When nitrogen substituting for oxygen near the interface of amorphous Al2O3 on amorphous InGaZn4O7 (layer: amorphous InGaZn4O7, distance from interface 1: 6.4 Å, bonded atoms: 1 Ga + 1 In + 2 Zn) is calculated with HSE (remark: one site in one model), the integrated spin density in charge state +3 is 2 Bohr magnetons, the d_min of the N atom (bond to O, q = +3) is 1.242 Å, the IAO partial charge on N (charge state +3) is -0.13 e and the peak single-atom spin from Hirshfeld population analysis, on N, in the +3 charge state is 1.08 Bohr magnetons.

We ran HSE on interstitial gallium near the interface between amorphous HfO2 and the underlying amorphous In3GaZn2O8 (0.0 Å into the amorphous In3GaZn2O8 from interface 2, bonded to 4 O at charge +3, bonded to 1 Ga + 3 O at charge +1) (remark: one site in one model) and found that its integrated spin density in charge state +3 is 0.00 Bohr magnetons, its d_min of the Ga atom (bond to O, q = +3) is 1.820 Å and its IAO partial charge on Ga (charge state +3) is 1.01 e.

When one Br atom on free-standing graphene with a divacancy whose 4 rim atoms each carry one H (atom at the site where it lands) is calculated with HSE06-D3(BJ) on r2SCAN+rVV10 geometries, the net magnetic moment is 1 Bohr magnetons.

When a Ge DB (back bonds: 2 Ge, 1 O) + Cl near the GeO2/Ge(001) interface (0.8 angstroms inside the germanium from interface 1) is calculated with HSE (remark: one site in one model), the integrated spin density in charge state 0 is 0.00 Bohr magnetons, the d_min of the Cl atom (bond to Ge, q = 0) is 2.145 Å and the IAO partial charge on Cl (charge state 0) is -0.22 e.